m-HfO<sub>2</sub>, point defect Ir<sub>i</sub>, net charge -1 e | r²SCAN (remark: such values missed their lab check, which had only other elements; the frozen core may make Hf's shifts 10 to 20% too large) | initial-state Hf 4f core-level binding-energy shift relative to the perfect crystal (single atom 2.6 Å from the defect center, lower value of the 2 inequivalent sites at that distance) -0.44 eV | Hf 4f BE shift vs. defect-free bulk in the initial-state approximation (single atom 2.6 Å from the defect centre, higher-valued of 2 environments at this distance) -0.38 eV | initial-state Hf 4f core-level binding-energy shift relative to the perfect crystal (single atom 2.7 Å from the defect center, lower value of the 2 inequivalent sites at that distance) -0.43 eV | Hf 4f BE shift vs. defect-free bulk in the initial-state approximation (single atom 2.7 Å from the defect centre, higher-valued of 2 environments at this distance) -0.20 eV | initial-state Hf 4f BE shift vs. pristine bulk (one atom, 2.8 Å from defect center) -0.32 eV | initial-state Hf 4f BE shift vs. pristine bulk (one atom, 2.9 Å from defect center) -0.01 eV
HfZrO<sub>4</sub> in Pc, Y<sub>Zr</sub>-H<sub>i</sub> complex, polar orthorhombic phase, alternating Hf/Zr (001) layers, charge state 0 | r²SCAN (remark: such values missed their lab check, which had only other elements) | initial-state Hf 4f BE shift vs. pristine bulk (one atom, 2.9 Å from defect center) 0.03 eV | initial-state Hf 4f BE shift vs. pristine bulk (one atom, 3.1 Å from defect center) 0.10 eV | initial-state Hf 4f BE shift vs. pristine bulk (one atom, 3.2 Å from defect center) -0.03 eV